Task: estimate the r2SCAN+rVV10 shifted to the HSE06 gap result for C16H16NOP (P2_1).
Answer: refractive index at long wavelengths 1.83, electronic permittivity 3.33, refractive index at 589 nm 1.89, birefringence at long wavelengths 0.197, birefringence at 589 nm 0.228 and Abbe number 17

Task: estimate the r2SCAN+U shifted to the HSE06 gap result for Sr8MgMn6O20 (P1).
Answer: refractive index at long wavelengths 2.11, electronic permittivity 4.46, refractive index at 589 nm 2.21, birefringence at long wavelengths 0.077, birefringence at 589 nm 0.101 and Abbe number 12

Task: estimate the r2SCAN shifted to the HSE06 gap result for CsGa2P5O16 (Pc).
Answer: refractive index at long wavelengths 1.59, electronic permittivity 2.51, refractive index at 589 nm 1.60, birefringence at long wavelengths 0.010, birefringence at 589 nm 0.010 and Abbe number 81

Task: estimate the r2SCAN+rVV10 shifted to the HSE06 gap result for FrAuSe2 (P4/mbm).
Answer: refractive index at long wavelengths 2.62, electronic permittivity 6.87, refractive index at 589 nm 3.22, birefringence at long wavelengths 0.806, birefringence at 589 nm 1.526 and onset of direct absorption at 1 per μm 2.08 eV